{"compound": "YZrNbO6", "space_group": "P2/c", "method": "r2SCAN meta-GGA", "ρ [g/cc]": 5.70, "atomization energy per atom [eV per atom]": 7.23}
{"compound": "Hf3PbB5", "space_group": "R-3m", "method": "r2SCAN meta-GGA", "ρ [g/cc]": 11.51, "E_compound − E_competing phases [meV per atom]": 45, "atomization energy per atom [eV per atom]": 6.76, "DOS(E_F) [per eV per atom]": 0.21}
{"compound": "LaCu4P2", "space_group": "P4_2/mnm", "method": "DFT-LDA", "ρ [g/cc]": 7.59, "DOS(E_F) [per eV per atom]": 0.34}
{"compound": "CdZnSeS", "space_group": "P222", "method": "r2SCAN meta-GGA", "ρ [g/cc]": 5.02, "E_compound − E_competing phases [meV per atom]": 45, "atomization energy per atom [eV per atom]": 2.83}
{"compound": "CaPbV2O8", "space_group": "C2", "method": "r2SCAN meta-GGA", "ρ [g/cc]": 4.97, "E_compound − E_competing phases [meV per atom]": 94, "atomization energy per atom [eV per atom]": 5.38}
{"compound": "CeCoSi", "space_group": "Pnma", "method": "r2SCAN meta-GGA", "ρ [g/cc]": 7.47, "E_compound − E_competing phases [meV per atom]": 32, "atomization energy per atom [eV per atom]": 5.07, "DOS(E_F) [per eV per atom]": 0.60}
{"compound": "CsZr2As3", "space_group": "P-3m1", "method": "r2SCAN meta-GGA", "ρ [g/cc]": 5.72, "E_compound − E_competing phases [meV per atom]": 27, "atomization energy per atom [eV per atom]": 4.50, "DOS(E_F) [per eV per atom]": 0.21}
{"compound": "Ba2Ta2O7", "space_group": "Cmcm", "method": "r2SCAN meta-GGA", "ρ [g/cc]": 7.64, "E_compound − E_competing phases [meV per atom]": 14, "atomization energy per atom [eV per atom]": 6.92}
{"compound": "NaScMg2Hf2", "space_group": "P-6m2", "method": "r2SCAN+rVV10", "ρ [g/cc]": 5.50, "atomization energy per atom [eV per atom]": 3.59, "DOS(E_F) [per eV per atom]": 1.166}
{"compound": "La15Cu16InO16S16", "space_group": "I4mm", "method": "r2SCAN meta-GGA", "ρ [g/cc]": 6.15, "E_compound − E_competing phases [meV per atom]": 18, "atomization energy per atom [eV per atom]": 5.55}
{"compound": "HfCd", "space_group": "Cmcm", "method": "DFT (PBEsol)", "ρ [g/cc]": 11.58, "E_compound − E_competing phases [meV per atom]": 108, "DOS(E_F) [per eV per atom]": 1.12}
{"compound": "NaSi2(AsO4)3", "space_group": "R-3", "method": "r2SCAN+rVV10", "ρ [g/cc]": 4.01, "E_compound − E_competing phases [meV per atom]": 42, "atomization energy per atom [eV per atom]": 4.95}
{"compound": "EuZn7Ni8(CN)32", "space_group": "I-42m", "method": "r2SCAN meta-GGA", "ρ [g/cc]": 2.16, "E_compound − E_competing phases [meV per atom]": 252, "atomization energy per atom [eV per atom]": 5.44}
{"compound": "NbBC", "space_group": "Cmcm", "method": "r2SCAN meta-GGA", "ρ [g/cc]": 6.77, "E_compound − E_competing phases [meV per atom]": 246, "atomization energy per atom [eV per atom]": 7.11, "DOS(E_F) [per eV per atom]": 0.22}
{"compound": "LiRu9", "space_group": "P-3m1", "method": "r2SCAN meta-GGA", "ρ [g/cc]": 11.10, "E_compound − E_competing phases [meV per atom]": 32, "atomization energy per atom [eV per atom]": 5.79, "DOS(E_F) [per eV per atom]": 0.74}
{"compound": "NaLaTa2O7", "space_group": "Cmc2_1", "method": "r2SCAN meta-GGA", "ρ [g/cc]": 7.45, "E_compound − E_competing phases [meV per atom]": 10, "atomization energy per atom [eV per atom]": 6.94}
{"compound": "manganese sesquioxide", "space_group": "Pbcn", "method": "r2SCAN meta-GGA", "ρ [g/cc]": 5.33, "E_compound − E_competing phases [meV per atom]": 66, "atomization energy per atom [eV per atom]": 5.00, "expt.": "Mn2O3 (bixbyite, Tl2O3 type, Ia-3): density = 5.032 g/cm³ (298 K, X-ray density); Mn2O3 (phase not stated): cohesive energy = 4.76 eV per atom"}
{"compound": "HfSnO4", "space_group": "P2/c", "method": "r2SCAN meta-GGA", "ρ [g/cc]": 8.27, "E_compound − E_competing phases [meV per atom]": 29, "atomization energy per atom [eV per atom]": 6.30}
{"compound": "Na3VSe4", "space_group": "Pna21", "method": "r2SCAN+rVV10", "ρ [g/cc]": 3.69, "E_compound − E_competing phases [meV per atom]": 16, "atomization energy per atom [eV per atom]": 3.45}
{"compound": "Ti2O2(SO4)(OH)2·2H2O", "space_group": "C2/c", "method": "r2SCAN meta-GGA", "ρ [g/cc]": 2.36, "E_compound − E_competing phases [meV per atom]": 81, "atomization energy per atom [eV per atom]": 4.65}
{"compound": "CoNiBeSi", "space_group": "P4/nmm", "method": "r2SCAN meta-GGA", "ρ [g/cc]": 6.66, "atomization energy per atom [eV per atom]": 4.97, "DOS(E_F) [per eV per atom]": 0.332}
{"compound": "WAl3", "space_group": "C2/m", "method": "r2SCAN meta-GGA", "ρ [g/cc]": 7.35, "E_compound − E_competing phases [meV per atom]": -4, "atomization energy per atom [eV per atom]": 4.89, "DOS(E_F) [per eV per atom]": 0.04}
{"compound": "Sc8Al5N4", "space_group": "P6_3/m", "method": "r2SCAN meta-GGA", "ρ [g/cc]": 3.41, "atomization energy per atom [eV per atom]": 5.26, "DOS(E_F) [per eV per atom]": 0.408}
{"compound": "Zn2Ta2NF11", "space_group": "P4/mmm", "method": "r2SCAN meta-GGA", "ρ [g/cc]": 4.74, "E_compound − E_competing phases [meV per atom]": 53, "atomization energy per atom [eV per atom]": 4.97}
{"compound": "Cu15Se8", "space_group": "Pmn2_1", "method": "r2SCAN meta-GGA", "ρ [g/cc]": 6.80, "E_compound − E_competing phases [meV per atom]": 48, "atomization energy per atom [eV per atom]": 3.54, "DOS(E_F) [per eV per atom]": 0.32}
{"compound": "Ca3Sn2O7", "space_group": "Cmc2_1", "method": "r2SCAN+rVV10", "ρ [g/cc]": 5.03, "E_compound − E_competing phases [meV per atom]": 27, "atomization energy per atom [eV per atom]": 5.48}
{"compound": "alpha-eucryptite (LiAlSiO4)", "method": "r2SCAN meta-GGA", "ρ [g/cc]": 2.66, "E_compound − E_competing phases [meV per atom]": -24, "atomization energy per atom [eV per atom]": 6.06, "expt.": "LiAlSiO4 (low eucryptite, trigonal): density = 2.67 g/cm³ (293 K)"}
{"compound": "Lu2Zn6Th2O6S7", "space_group": "P3m1", "method": "r2SCAN meta-GGA", "ρ [g/cc]": 6.19, "E_compound − E_competing phases [meV per atom]": 72, "atomization energy per atom [eV per atom]": 5.18}
{"compound": "alpha-lithium iridate", "space_group": "C2/m", "method": "r2SCAN meta-GGA", "ρ [g/cc]": 7.87, "E_compound − E_competing phases [meV per atom]": -4, "atomization energy per atom [eV per atom]": 4.69}
{"compound": "SnAs2O6", "space_group": "P-31m", "method": "r2SCAN meta-GGA", "ρ [g/cc]": 5.42, "E_compound − E_competing phases [meV per atom]": 170, "atomization energy per atom [eV per atom]": 4.20}
{"compound": "Hf2Os4AlSb", "space_group": "P4/mmm", "method": "r2SCAN meta-GGA", "ρ [g/cc]": 16.42, "E_compound − E_competing phases [meV per atom]": 64, "atomization energy per atom [eV per atom]": 6.87}
{"compound": "RbInO2", "space_group": "Pbca", "method": "r2SCAN meta-GGA", "ρ [g/cc]": 4.96, "E_compound − E_competing phases [meV per atom]": 56, "atomization energy per atom [eV per atom]": 3.89}